DFT results

the MgSc$_4$AgZn$_2$(11$\bar{2}$0) surface (space group R$\bar{3}$m, #166) (9.6 Å film) was studied in DFT (PBEsol), where its surface energy γ equals 1.33 J m-2. Rh$_2$AsBi (space group P2$_1$/c, #14) was studied in DFT (PBEsol), where its Debye characteristic temperature from elastic data equals 241.0 K. Within DFT (PBEsol), a neutral Ar interstitial in KCu2TaSe4 (space group Pm) (32-atom cell, from the pure elements) is found to have an E$_{form}$ of 1.07 eV. Within DFT (r2SCAN), a neutral strontium vacancy defect in Sr$_2$Ir$_2$O$_7$ (space group Fd$\bar{3}$m, #227) (44-atom cell) (remark: doubtful: the cells may be in different spin or electronic states, so their differences needn't come from the stated change) is found to have an average DOS within approximately ±0.4 eV of the Fermi level of 0.625 states/eV per atom, a spin polarization around the Fermi energy of -17.19 %, a net spin magnetisation per cell of 4.596 μ_B and a maximum site-projected spin moment of 0.619 μ_B. Tin substituting for platinum in PtSi$_2$ (space group Pnnm, #58) (1 in 8) was studied in OFR2 (remark: doubtful: it includes the strain energy of another functional's geometry), where its substitutional energy equals 2.55 eV. Silicon substituting for gallium in ordered Ba$_{0.5}$Sr$_{0.5}$PdGa (space group P$\bar{3}$m1, #164) (1 in 8) was studied in DFT (PBEsol), where its average DOS within approximately ±0.4 eV of the Fermi level equals 0.720 states/eV per atom. Within hybrid DFT (HSE06), a neutral Ga-on-Pd antisite in CaPtPdGa2 (space group P4/nmm) (30-atom cell, from the pure elements) (remark: doubtful: it includes the strain energy of another functional's geometry) is found to have an E$_{form}$ of 1.39 eV. CuPS (space group Pnma, #62) was studied in DFT (r2SCAN), where its volume per atom equals 17.3 Å^3/atom. Within DFT (r2SCAN), manganese substituting for vanadium in karelianite (vanadium(III) oxide) (25% Mn) is found to have a unit-cell parameter a of 5.036 Å, a unit-cell parameter c of 13.79 Å, an average of the 6 shortest interatomic distances from the doping site of 2.124 Å and a ΔV/V (per-atom volumes) of 0.917 %. Within BLYP, carbon substituting for sulfur in rock salt cadmium sulphide (1 in 16) (remark: doubtful: the moment doesn't fit the electron count, so bands are partly filled on this k-mesh) is found to have a net spin magnetisation per cell of 1.233 μ_B and a maximum site-projected spin moment of 0.350 μ_B. Ni$_3$Sb$_2$As$_2$ (space group P2$_1$/c, #14) was studied in DFT (PBEsol), where its min. optical phonon freq. at Γ (imag. as negative) equals 64.00 cm-1. the GdCo$_2$B$_2$C(1 0 0) surface (space group I4/mmm, #139) (7.0 Å film) was studied in DFT (PBEsol), where its average DOS within approximately ±0.2 eV of the Fermi level equals 0.689 states/eV per atom, its spin polarization around the Fermi energy equals 12.65 % and its maximum site-projected spin moment equals 6.776 μ_B. Within LAK, ordered Zr$_{0.5}$Ti$_{0.5}$SiO$_4$ (space group I$\bar{4}$m2, #119) is found to have a strong-absorption onset (α = 10 μm⁻¹) of 3.517 eV, a reflectance at 589 nm of 13.77 %, an optical constant n at 589 nm of 2.180, an imaginary part of the refractive index at 589 nm of 0.000, an optical constant n at 193 nm of 2.110 and an imaginary part of the refractive index at 193 nm of 0.766. Within DFT (PBEsol), the FeRhCo$_2$(1 0 0) surface (space group I$\bar{4}$m2, #119) (7.2 Å film) is found to have a magnetic moment of 1.76 μ_B/atom. Within DFT (r2SCAN), bromine substituting for oxygen (site 3 of 3) in Ba$_2$WO$_3$F$_4$ (space group Cc, #9) (1 in 12) is found to have a substitutional energy of 5.30 eV. Within hybrid DFT (HSE06), a neutral germanium antisite on the tin site (site 3 of 5) in Si$_6$GeSn$_5$ (space group Cm, #8) (36-atom cell) is found to have an average DOS within approximately ±0.4 eV of the Fermi level of 0.053 states/eV per atom.